gas-phase dissociation TiF3(NMe2) → TiF3 + NMe2; B2GP-PLYP-D3(BJ)//ωB97X-D3(BJ) (remark: not checked against measurements); 0 K bond dissociation energy: 3.30 eV
interstitial oxygen in amorphous indium zinc oxide (In:Zn = 5:1), peroxide configuration when the defect charge is 0, one O coordinated to In at 2.12 and 2.19 Å, the other to In at 2.18 and 2.42 Å, Fermi energy at the conduction band edge, relative to ½O₂; HISS (remark: a learned potential made the glass; not checked against measurements, and a related check on crystals missed; a single hole may be bound too weakly; one site in one model); formation energy in charge state -1: 0.72 eV
wurtzite gallium(III) nitride [#186], Sr_{Ga} defect, ground-state configuration in each charge state; HSE06 (remark: not checked against measurements); minimum eigenvalue of the elastic dipole tensor P(q = +1), electron chemical potential at the VBM (positive for a defect that expands the host): 17.2 eV; intermediate principal value of the elastic dipole tensor (positive = expansive) for charge state +1, Fermi level at the VBM: 21.7 eV; largest principal elastic dipole component, q = +1, Fermi level referenced to and set at the VBM (positive sign for lattice dilation): 22.0 eV
the reaction Ir(MeCp)(cod)* → Ir(MeCp)* + cod* on Ir(111), cod: 1,5-cyclooctadiene; RPBE//rev-vdW-DF2 (remark: DFT didn't follow the whole path; the reactant is unbound in this method, so this means little); E_a from the adsorbed reactant: 2.18 eV
reaction H2O* + O* → 2 OH* on Si-terminated hexagonal MoSi2(10-11); harmonic transition-state theory on optB88-vdW//rev-vdW-DF2 (remark: the same calculation in rev-vdW-DF2 missed its lab check on barriers); lg(k_f/s⁻¹) at 200 °C, site-normalised, unit coverages: 12.7; lg(k_f/s⁻¹) at 300 °C, site-normalised, unit coverages: 12.6; lg(k_f/s⁻¹) at 400 °C, site-normalised, unit coverages: 12.5; log10 of the site-normalized backward rate constant in s⁻¹ at unit coverages, 300 °C: 5.0
a single Co adatom at a B step (with a triangular microfacet) of Cu(111); transition-state theory on PBEsol with r2SCAN+rVV10's prefactor (remark: the same calculation in r2SCAN+rVV10 missed its lab check on barriers); k_edge per path for hopping along the step foot (T = 25 °C): 2.7e+06 s⁻¹; k_edge per path for hopping along the step foot (T = 100 °C): 4.3e+07 s⁻¹; k_edge per path for hopping along the step foot (T = 250 °C): 1e+09 s⁻¹; k_edge per path for hopping along the step foot (T = 400 °C): 5.7e+09 s⁻¹
H loss from cyclo[C(O)CCHCH₂CCHCHCH₂]* to the surface, giving cyclo[C(O)CCHCHCCHCHCH₂]* + H*, on Rh(211); harmonic transition-state theory on r2SCAN+rVV10//rev-vdW-DF2 (remark: the same calculation in rev-vdW-DF2 missed its lab check on barriers; the slab's lower magnetic state isn't used); base-10 logarithm of the forward reaction rate constant in s⁻¹ at 200 °C: 8.3; base-10 logarithm of the forward reaction rate constant in s⁻¹ at 300 °C: 9.1; base-10 logarithm of the forward reaction rate constant in s⁻¹ at 400 °C: 9.6; log10 of the site-normalized backward rate constant in s⁻¹ at unit coverages, 300 °C: 4.3
a shorted capacitor of tetragonal (P4mm) BaTiO3 (001) between SrO-ended SrRuO3(001) electrodes, 17 cation planes thick, ending in TiO2, at -0.6% biaxial strain, cubic perovskite SrRuO3 strained to fit the film, abrupt single-domain model; HSE06 band edges on the r2SCAN+rVV10 line-up (remark: this method missed its lab check; sensitive to spin); conduction-band offset from the electrode Fermi level (P away from the interface): 1.59 eV; conduction-band offset from the electrode Fermi level (P toward the interface): 0.70 eV; p-type SBH (polarization away from the interface): 1.74 eV; E_F − E_V at the interface that the polarisation points towards: 2.64 eV
clean Ru(0001) surface, C atom (in CH3; bonded to 3 H, and to 3 Ru of the surface) of reacted ZnMe2 (split into CH3Zn (on Ru) and CH3 (on Ru)), at a coverage of 0.99/nm²; r2SCAN ΔSCF on r2SCAN+rVV10 geometries (remark: its lab check passed, but had no case like this; other products may be lower); C 1s binding energy (referenced to the Fermi level, calibrated to one measured line): 284.08 eV
gas-phase dissociation ZnCl(dmae)⁻ → Zn(dmae)⁻ (rearranged) + Cl, dmae: 2-dimethylaminoethoxo; ωB97M-V//ωB97X-D3(BJ) (remark: not checked against measurements); reaction energy for dissociation at 0 K: 3.66 eV
bare NiSi(010), in the setting Pnma, whose b is the shortest axis, Cl atom (bonded to Si of the surface) of reacted SiH2Cl2 (split into ClH2Si (on Ni and Si) and Cl (on Si)), coverage 0.89 per nm²; RPBE ΔSCF on r2SCAN+rVV10 geometries (remark: its lab check passed, but had no case like this; the thin slab distorts; the surface is metastable, as it has a lower form; other products may be lower); Cl 2p3/2 binding energy (referenced to the Fermi level, calibrated to one measured line): 198.76 eV
a-InGaZnO₄ at a low density of 5.53 g/cm³, 10 non-hydroxyl O atoms (those within 4 Å of the defect) at interstitial H (charge -1; as a hydroxyl; nearest metals Zn at 2.6 Å, In at 2.8 Å, Ga at 2.9 Å, Ga at 2.9 Å and In at 3.1 Å); r²SCAN (remark: not checked against measurements; a learned potential made the glass; it may ionize in a larger cell; metals trap two of the electrons, and in HSE06 such forms are almost never as stable as charge +1; without the cell's charged background, about 0.2 eV higher per unit of positive charge); average defect-induced change in the initial-state O 1s binding energy of the same atoms: -0.05 eV
alpha-Al2O3 [R-3c], Ga on Al's site next to interstitial O, charge 0, C1 symmetry, local vibrational mode: the only one, mainly a stretch of O-O; PBEsol at r2SCAN's lattice (remark: its lab check passed, but had no case like this); harm. freq.: 984 1/cm
titanium mononitride [#225], under [110] uniaxial compressive stress; RPBE; σ_true (compression positive) at compressive strain ε = 12%: 66.8 GPa; σ_true (compression positive) at compressive strain ε = 14%: 80.9 GPa; σ_true (compression positive) at compressive strain ε = 16%: 94.3 GPa; σ_true (compression positive) at compressive strain ε = 18%: 105.4 GPa
aqueous conversion of [In(C3H4N2)(H2O)5]³⁺ (octahedral, singlet, ligand bound by 1 ring N, protonated at ring N) to [In(C3H4N2)(H2O)6]³⁺ (capped trigonal prismatic, singlet, ligand bound by 1 ring N, protonated at ring N), balanced by liquid water; ligand, in any protonation state: imidazole; ωB97M-V/SMD//B3LYP-D4 with 12 explicit outer waters and a learned potential's vibrations (remark: not checked against measurements; unsure by about 10 kJ/mol); standard Gibbs free energy change at 25 °C: 25.0 kJ mol⁻¹
3C-SiC:P (F-43m, [P] = 1.8×10²¹ cm⁻³, 3.7% of Si sites), neutral dopants in a periodic supercell, undoped r2SCAN lattice parameters, without SOC; HSE06 on r2SCAN geometries (remark: not checked against measurements); electron Fermi energy referenced to the conduction band edge: 0.734 eV
the gas-phase dissociative ionization e⁻ + AlH2(SH) → AlH(SH)⁺ + H + 2 e⁻; ωB97M-V//ωB97X-D3(BJ) (remark: not checked against measurements); reaction threshold energy from thermochemistry at 0 K: 10.63 eV
polar orthorhombic (Pca21) ZrO₂ with Lu on 3.12% of the cation sites and Ta on 3.12% of the cation sites, zero pressure, single Zr₃₀LuTaO₆₄ SQS realization, uniform (no nucleation or domain walls) switching through the tetragonal phase; LDA (remark: the same calculation in r2SCAN+rVV10 missed its lab check; real films switch at far lower fields); homogeneous-switching coercive field from the path's steepest slope, forward: 11.1 MV/cm; intrinsic coercive field for backward switching, from the steepest slope of the energy path: 11.3 MV/cm
gas-phase dissociation nOctSH → CH3CH2CH2CH2CH2CH2CH2 + CH2SH, parent molecule: 1-octanethiol; ωB97M-V//ωB97X-D3(BJ) (remark: not checked against measurements); 0 K bond dissociation energy: 3.52 eV
gas-phase dissociative ionization e⁻ + In(OiPr)2 → In(OiPr)⁺ + OiPr + 2 e⁻; B2GP-PLYP-D3(BJ)//ωB97X-D3(BJ) (remark: not checked against measurements); reaction threshold energy from thermochemistry at 0 K: 9.52 eV
pseudomorphic V on Mg(0001); PBEsol (remark: the same calculation in r2SCAN+rVV10 missed its lab check on wetting; the program warned about an electronic state); energy released per atom on forming the first monolayer from free gas-phase atoms (positive if exothermic): 3.84 eV
Si(100)-(2×1) with OH-Si-Si-H dimers, all oriented the same way along the row, reaction O-H* + HfCl4 → O-HfCl3* + HCl (first ligand exchange), cell cross-section 1.18 nm² parallel to the surface; r2SCAN+rVV10; zero-point energy correction to the activation energy from the adsorbed state: -0.13 eV; ΔE_ZPE of the TS with respect to the separated reactants: -0.09 eV; zero-point energy correction to the adsorption energy before reaction: 0.04 eV; ΔZPE of reaction (separated reactants → separated products): -0.11 eV
one Mo atom on free-standing pristine graphene, at 4% biaxial tension, where it lands, in a periodic sheet of 72 atoms; r2SCAN+rVV10; work function of the atom-bearing side: 4.23 eV
diamond (carbon), Be_{C} defect, spin state with total moment 3 μB for defect charge +1 and 2 μB for defect charge 0; DD-r2SCAN (remark: the spin is unsure; such values missed their lab check); vertical emission energy for radiative capture of an electron by the defect in charge state +1: 5.06 eV; optical ionization energy (vertical) for hole detrapping from charge +1: 0.52 eV